Simulation summary

At the r2SCAN level, zinc blende AlN with B on 8.33% of the cation sites and Y on 8.33% of the cation sites (stress-free, one quasi-random Al40B4Y4N48 cell) (remark: not checked against measurements) shows a lattice constant a of 4.385 Å. According to PBEsol on HSE06 geometries, the vacancy–Zr complex (V_N–Zr_Al) in wurtzite aluminum nitride in P6_3mc (charge 0, spin 1, about Cs symmetry) has a net spin on all the Al atoms of 0.77 electrons, a net spin on all the N atoms of 0.50 electrons and a net spin on all the Zr atoms of 0.73 electrons.